compound & symmetry & case & theory & cleaving energy [J/m2] \\
\hline
Hf$_4$S$_5$SeTe$_2$ & Pm & 2D sheet, 2-layer stack & r²SCAN+D3(BJ) & 0.31 \\
In$_8$TeS$_2$Se$_5$ & Pm & 2D sheet, 2-layer stack & HSE06+D3 & 0.19 \\